A neutral La-on-Zn antisite in LaZnGa3 (P-1) (30-atom cell) was studied in HSEsol, where its D(E) averaged from about 0.4 eV below to about 0.4 eV above EF equals 0.266 states/eV per atom.

A neutral Al vacancy in SrAl2Te4 (I422) (28-atom cell) was studied in DFT-HSE06, where its calculated widest band gap in the vicinity of the Fermi level equals 0.684 eV, its calculated ε(lowest unoccupied) − ε(highest occupied) equals 0.281 eV, its net spin magnetisation per cell equals 1 Bohr magnetons and its maximum atom-resolved spin moment equals 0.287 Bohr magnetons.

Within DFT-PBEsol, CaMgAu₅ (I4̄m2) is found to have a cell volume per atom of 18.9 Å³ per atom.

Within PET-OMat-S (machine-learned potential), a Mo dopant on a Mn site in MnFePtNi₅ (Pmmm) (1 in 4) is found to have a substitution energy E_sub of 0.45 eV.

A Ge dopant on a P site (site 2 of 2) in BaH₂SiP₄O₁₄ (P1̄) (1 in 8) was studied in r2SCAN+rVV10 (remark: doubtful: it includes the strain energy of another functional's geometry), where its substitution energy E_sub equals 5.54 eV.

Within LAK, a Ga dopant on an Al site (next to 8 Ag and 4 Al) in Ag₅Al₃ (P4̄m2) (1 in 12) (remark: doubtful: it includes the strain energy of another functional's geometry) is found to have a substitution energy E_sub of 0.09 eV.

Within DFT-r2SCAN, the (010) face of PdGaF₆ (P1̄) (7.5 Å film) is found to have a calculated energy band gap of 0.00 eV.

Within SevenNet-0 (machine-learned potential), CaPt2In (P63/mmc) is found to have a heat of formation of -0.74 eV atom⁻¹.

Within sX-LDA, AlGaSbAs (Cmmm) (remark: doubtful: it includes the strain energy of another functional's geometry) is found to have an alloy formation enthalpy from the Cmmm parent compounds Al₂SbAs and Ga₂SbAs of 5.788 meV atom⁻¹.

The (010) face of HfRhAl (Pnma) (8.5 Å film) was studied in vdW-DF3-opt1 (remark: doubtful: it includes the strain energy of another functional's geometry), where its surface energy equals 2.07 J/m2.

Within rVV10, a 2D sheet of HfZrVS₆ (Cm) (1 layer) is found to have a D(E) averaged from about 0.2 eV below to about 0.2 eV above EF of 0.468 states/eV per atom, a degree of spin polarisation around EF of 99.34 % and a maximum atom-resolved spin moment of 1.013 Bohr magnetons.

A thin (101̄0)-oriented layer of Ca₆PdBi₂ (about 7 Å thick (on the ordered crystal's own axes), with Mg for the outermost Ca) was studied in DFT-PBEsol, where its work function φ equals 3.86 eV.

Within r2SCAN+SOC, the (112̄0) face of TaVN (P3m1) (4.5 Å film) is found to have a D(E) averaged from about 0.2 eV below to about 0.2 eV above EF of 0.552 states/eV per atom.

Within DFT-PBEsol, an Al dopant on a Zn site in Mo₃Zn (Pm3̄n) (1 in 8) is found to have a D(E) averaged from about 0.4 eV below to about 0.4 eV above EF of 0.669 states/eV per atom.

Mg₂C (Fm3̄m) was studied in EV93, where its calculated widest band gap in the vicinity of the Fermi level equals 0.707 eV and its calculated ε(lowest unoccupied) − ε(highest occupied) equals 0.707 eV.

Within DFT-PBEsol, a Ta dopant on a Cu site in chalcopyrite CuBS₂ (1 in 8) is found to have a substitution energy E_sub of 3.44 eV.